Calculations on a PdSi contact on Si (100), with segregated P with r²SCAN yield an interfacial energy of 0.89 J m-2. Calculations on a Ti3Sb contact on 4H-SiC (0001) with r²SCAN yield an interfacial energy of 0.97 J m-2. With r²SCAN, we obtain for YTe on Ga2AsSb(001) an interfacial energy of -0.27 J m-2. Calculations on a Mo5Si3 contact on Si (111), with segregated Ge with r²SCAN yield an interfacial energy of 1.36 J m-2.